Calculations on Al<sub>2</sub>Se<sub>2</sub>IBr [No. 8] with r²SCAN+rVV10 yield an average Bader volume of Al of 6.2 Å^3, an average Bader volume of Se of 39.3 Å^3, an average Bader volume of I of 48.4 Å^3 and an average Bader volume of Br of 42.0 Å^3.
With r²SCAN+rVV10, we obtain for KCuAm<sub>2</sub>Se<sub>4</sub> [No. 63] a main component V<sub>zz</sub> of the EFG tensor at K of 0.43 ×10²¹ V/m², an asymmetry parameter η of the K EFG tensor of 0.28, a K quadrupolar coupling magnitude of 0.624 MHz, a max. NQR freq. (K) of 0.316 MHz, a main component V<sub>zz</sub> of the EFG tensor at Cu of 1.62 ×10²¹ V/m² and an asymmetry parameter η of the Cu EFG tensor of 0.89.
Calculations on LaMnF<sub>5</sub> [No. 15] with r²SCAN+U yield a rigidity modulus of 24.0 GPa, a Young's modulus of 65.2 GPa, a transverse contraction ratio of 0.36, a calculated density of 3.96 g/cc, a bulk modulus B of 77.5 GPa and a universal anisotropy index (5G_V/G<sub>R</sub> + K<sub>V</sub>/K<sub>R</sub> − 6) of 6.0.
With r²SCAN+rVV10 shifted to the HSE06 gap, we obtain for K<sub>4</sub>P<sub>21</sub>I [No. 63] a calculated onset–gap separation (E<sub>onset</sub> − E<sub>gap</sub>) of 0.65 eV, an absorption threshold for vertical transitions at α = 10 μm⁻¹ of 3.22 eV, an α<sub>direct</sub> at λ = 589 nm of 0.13 per μm and an ideal solar cell efficiency for a 0.5 μm thick absorber with direct absorption only of 12.1 %.
Calculations on GdPtSn [No. 62] with DFT (r2SCAN) yield a max. atomic-sphere spin moment m<sub>s</sub> of 7.08 μB and an energy of the lowest competing magnetic order relative to the lowest altermagnetic order of -4.1 meV per magnetic atom.
With r²SCAN+U, we obtain for LiAgPuBr6 [P-31c] a formation energy of -1.37 eV/atom.
Calculations on Na<sub>2</sub>AgPdO<sub>4</sub> [No. 10] with DFT (r2SCAN) yield a calculated E<sub>gap</sub> of 0.53 eV.
With r²SCAN+U, we obtain for Ca<sub>2</sub>MnO<sub>3</sub>(PO<sub>4</sub>) [No. 8] a Mn quadrupolar coupling magnitude of 19.3 MHz, a max. NQR freq. (Mn) of 5.63 MHz, a main component V<sub>zz</sub> of the EFG tensor at P of 4.31 ×10²¹ V/m² and an asymmetry parameter η of the P EFG tensor of 0.13.
Calculations on Ag2B2Se3S [C2] with r²SCAN shifted to the HSE06 gap yield a calculated onset–gap separation (E<sub>onset</sub> − E<sub>gap</sub>) of 0.43 eV, an absorption threshold for vertical transitions at α = 10 μm⁻¹ of 3.43 eV, an α<sub>direct</sub> at λ = 589 nm of 0.00 per μm and an ideal solar cell efficiency for a 0.5 μm thick absorber with direct absorption only of 5.9 %.
Calculations on TiPd<sub>2</sub> [No. 71] with DFT (r2SCAN) yield a shortest Ti–Pd bond length of 2.68 Å.
With DFT (r2SCAN), we obtain for Ba<sub>2</sub>Pd<sub>4</sub>CuSb<sub>3</sub> [No. 115] a small-sphere absorption in water over the 400–700 nm range of 25 μm²/μm³ and a small-sphere absorption in water over the 700–1350 nm range of 9.6 μm²/μm³.
Calculations on C<sub>16</sub>H<sub>12</sub>CuN<sub>4</sub>O<sub>4</sub> [No. 15] with r²SCAN+rVV10 yield an effective valence band density of states (300 K) of 2.9e+20 per cm³, an energy offset ΔE to the next same-spin valence band of 0.42 eV and an energy distance to the opposite-spin VBM of 0.44 eV.